compound & space group & case & observed & functional & result \\
\hline
Sb2Te3 & Pnma & sheet, 1 layer & - & MACE-MPA-0+D3(BJ) (machine-learned potential) & E$_{form}$ 0.1 eV atom⁻¹ \\
w-BN & P6$_3$mc & (10$\bar{1}$0) surface plane, film thickness 8.8 Å & BN (cubic, F-43m): electron affinity -0.3 eV & RPBE & electron affinity (EA) 2.5 eV \\
In4Se3S & Pm-3m & - & - & AM05 & density of states within about 0.4 eV of the Fermi energy 0.462 states/eV per atom \\
InGa4Al2Sb7 & P1 & Mg substituting for Al (site 2 of 2), 1 in 4 & - & MACE-MPA-0+D3(BJ) (machine-learned potential) & energy of substitution -0.1 eV \\
orthorhombic NiCoFeMn & Pmm2 & - & - & DFT (PBEsol) & E$_{form}$ 0.0 eV atom⁻¹ \\
2H-SnS2 & P-3m1 & sheet, 2 layers & SnS2 (P-3m1): ionisation energy 6.54 eV & r2SCAN+D3(BJ) & VBM depth below vacuum 7.0 eV \\
tetragonal PdCoFe$_2$ & P4/mmm & (110) surface plane, film thickness 7.6 Å & - & DFT (PBE) & magnetic moment per atom 2.0 μB per atom \\
tetragonal In$_4$K & I4/mmm & (100) surface plane, film thickness 7.4 Å & - & DFT (PBE) & surface energy per unit area 0.4 J m-2 \\
trigonal HgCd$_2$S$_2$Se & P3m1 & (11$\bar{2}$0) surface plane, film thickness 6.4 Å & - & HSE06@PBE & VBM depth below vacuum 6.3 eV \\
tetragonal ordered ZnTe$_{0.5}$Se$_{0.25}$S$_{0.25}$ & P$\bar{4}$2m & - & - & PBE+D3 & E$_{form}$ -0.6 eV atom⁻¹ \\
cubic YLi$_2$ & Fd$\bar{3}$m & neutral Li-on-Y antisite (Li$_{\mathrm{Y}}$), 24-atom supercell, Y-rich conditions & - & MACE-MPA-0 (machine-learned potential) & ΔE$_f$ -0.4 eV \\
orthorhombic ordered Hf$_{0.5}$Ti$_{0.5}$O$_2$ & Pmc2$_1$ & N replacing O (N$_{\mathrm{O}}$) (next to 2 Ti), 12.5% N-doped & - & DFT (PBEsol) & total magnetic moment per cell 1 μB; largest single-site spin moment (m$_{max}$) 0.515 μB \\